First-principles data

## ThWGe2 [Pnma], (101) surface
r2SCAN+rVV10 results
work function: 3.5 eV

## Ca3TlN [Pm-3m], (211) surface
r2SCAN+rVV10 results
work function: 2.4 eV

## YNi2Ge3 [I4/mmm], (001) surface, NM calculation
DFT (r2SCAN) results
work function: 5.2 eV

## UPt8 [I4/mmm], (301) surface
DFT (r2SCAN) results
work function: 4.9 eV